{"formula": "tetragonal Ag₂CuSbS₄", "sg": "I4̄", "xc": "r2SCAN", "mass density [g/cc]": 4.896, "mean NN distance [Å]": 2.366, "cell parameter a [Å]": 5.762, "c [Å]": 10.81, "average distance from the Sb site to its 4 nearest neighbors [Å]": 2.400}
{"formula": "rhombohedral MgCd₃S₂Se₂", "sg": "R3m", "xc": "vdW-DF3-opt1", "volume per atom [A^3/atom]": 20.8}
{"formula": "monoclinic Ga₂SbTe₃Se", "sg": "Cm", "xc": "LDA", "electronic DOS in a window of about ±0.4 eV centered on the Fermi energy [states/eV per atom]": 0.446}
{"formula": "monoclinic Pd₃Pt₃Ag₂", "sg": "P2/m", "xc": "PET-OMAD-S (machine-learned potential)", "heat of formation [eV atom⁻¹]": -0.02}
{"formula": "monoclinic ScLa₂", "sg": "C2/c", "xc": "optB88-vdW", "electronic DOS in a window of about ±0.2 eV centered on the Fermi energy [states/eV per atom]": 1.694}
{"formula": "triclinic Sn₂S₃Se", "sg": "P1̄", "case": "biaxial ε∥ = -0.8%, (100) plane", "xc": "r²SCAN+D3(BJ)", "cell parameter a [Å]": 6.517, "cell parameter along the b axis [Å]": 7.339, "c [Å]": 7.340, "mass density [g/cc]": 4.772, "mean NN distance [Å]": 2.584, "minimum distance from Se to its nearest neighbors [Å]": 2.675}
{"formula": "rhombohedral In₄AlP₅", "sg": "R3m", "xc": "PET-OMAD-S (machine-learned potential)", "arithmetic mean of the Voigt and Reuss shear moduli [GPa]": 32.55, "VRH-averaged elastic modulus E [GPa]": 84.32, "elastic stiffness constant C11 [GPa]": 118.2, "elastic stiffness constant C12 [GPa]": 46.38, "elastic stiffness constant C13 [GPa]": 39.93, "elastic stiffness constant C33 [GPa]": 128.4}
{"formula": "tetragonal LiScS₂", "sg": "I4₁/amd", "xc": "PET-OMat-S (machine-learned potential)", "volume per atom [A^3/atom]": 17.9}
{"formula": "8H-SiC", "sg": "P63mc", "case": "-1.5% uniaxial strain along [0001]", "xc": "PBEsol", "energy relative to the unstrained structure [meV atom⁻¹]": 3.997, "uniaxial stress σ (positive in tension) [GPa]": -8.220}
{"formula": "rhombohedral In₂Al₅P₇", "sg": "R3m", "xc": "r²SCAN+D4", "harmonic mean of the directional hole effective masses [m₀]": 0.423}
{"formula": "triclinic Ag₄TiGeS₆", "sg": "P1", "xc": "PET-OMAD-S (machine-learned potential)", "arithmetic mean of the Voigt and Reuss shear moduli [GPa]": 12.68, "VRH-averaged elastic modulus E [GPa]": 35.24, "Γ-point frequency of the computational cell's topmost phonon branch [cm-1]": 435.8, "energy of mixing ΔE_mix (reference states: Ag₂GeS₃ and Ag₂TiS₃, both in space group Cc) [meV atom⁻¹]": -3.939, "Voigt-Reuss-Hill Poisson ratio ν_VRH": 0.390, "polycrystalline longitudinal sound velocity [km/s]": 3.821}
{"formula": "hexagonal ScNiGa", "sg": "P6₃/mmc", "xc": "PBEsol", "heat of formation [eV atom⁻¹]": -0.67}
{"formula": "rhombohedral Y₂InC", "sg": "R3̄m", "xc": "LDA", "avg. Fermi velocity vF [10⁵ m/s]": 2.908}
{"formula": "Sr2CdBi2", "sg": "Cmc21", "case": "on the lattice of Sr2MgBi2", "xc": "PET-OMat-S (machine-learned potential)", "remark": "without LO-TO splitting", "highest Γ-point phonon frequency [cm-1]": 132}
{"formula": "trigonal SrCaAu₂Al₂", "sg": "P3̄m1", "xc": "PBEsol", "ρλ figure of merit for basal-plane transport [10⁻¹⁶ Ω m²]": 11.43, "c-axis resistivity scaling figure of merit (ρ0λ) [10⁻¹⁶ Ω m²]": 22.77, "Voigt-Reuss-Hill Poisson ratio ν_VRH": 0.308, "polycrystalline longitudinal sound velocity [km/s]": 3.676, "polycrystalline transverse sound velocity [km/s]": 1.937, "Debye characteristic temperature from elastic data [K]": 227.1}
{"formula": "tetragonal SrLa₂YRu", "sg": "P4/mmm", "xc": "MACE-MPA-0 (machine-learned potential)", "remark": "without LO-TO splitting", "highest Γ-point phonon frequency [cm-1]": 142}